Simulation summary

free-standing defect-free H-phase WSe2 monolayer with one Mn adatom, at 2% biaxial tensile strain | r2SCAN+rVV10 (remark: not checked against measurements; assumes that the spin changes freely) | activation energy for penetration of the sheet from the site where it lands: 1.05 eV | energy barrier for passing through the monolayer from its lowest-energy site: 1.09 eV
one Cr atom on unsupported 1H-MoS2 monolayer at 2% biaxial tensile strain with a closest pair of S vacancies split between the two faces | RPBE on r2SCAN+rVV10 geometries (remark: not checked against measurements; the top is a crossing of two electronic states; assumes that the spin changes freely) | activation energy for penetration of the sheet from the site where it lands: 1.99 eV
Na single atom on defective free-standing 1H-MoSe2 monolayer with a seven-atom vacancy (1 Mo + its 6 Se neighbours) | rev-vdW-DF2 on r2SCAN+rVV10 geometries (remark: not checked against measurements; the empty opening is metastable; leaving the opening costs more) | activation energy for penetration of the sheet from the site where it lands: 0.38 eV | energy barrier for passing through the monolayer from its lowest-energy site: 0.35 eV
Cs adatom on free-standing 1L 1H-MoSe2 with one top-face Se atom exchanged for O | HSE06+rVV10 on r2SCAN+rVV10 geometries (remark: not checked against measurements) | penetration barrier from above, relative to the landing site: 9.26 eV | penetration barrier from below, relative to the landing site: 8.64 eV
one Br atom on free-standing graphene with one N_4V_2 centre (a divacancy whose 4 rim atoms are N) | RPBE-D3(0) on r2SCAN+rVV10 geometries (remark: r2SCAN+rVV10 missed the one such barrier measured; the atom probably desorbs more easily than it passes; partly strain, at r2SCAN+rVV10's lattice constant) | barrier to cross the sheet from the site where it first adsorbs: 3.59 eV
single H atom on a pristine freestanding 1H-MoS2 monolayer | HSE06-D3(BJ) on r2SCAN+rVV10 geometries (remark: r2SCAN+rVV10 missed the one such barrier measured; the atom probably desorbs more easily than it passes; partly strain, at r2SCAN+rVV10's lattice constant) | barrier to cross the sheet from the site where it first adsorbs: 0.95 eV
single Cd atom on freestanding pristine monolayer HfS2 in the 1T phase | HSE06+rVV10 on r2SCAN+rVV10 geometries (remark: not checked against measurements; may not be converged) | activation energy for penetration of the sheet from the site where it lands: 5.03 eV
one Se atom on an unsupported h-BN monolayer with a 21.8° misorientation tilt boundary of five- and seven-membered rings bearing B–B bonds, the two faces of the relaxed defect are inequivalent, one labelled upper | r2SCAN+rVV10 (remark: r2SCAN+rVV10 missed the one such barrier measured; bonds of the sheet break open; the atom probably desorbs more easily than it passes) | barrier to pass through the sheet from where it lands, from above: 5.59 eV | barrier to pass through the sheet from where it lands, from below: 4.68 eV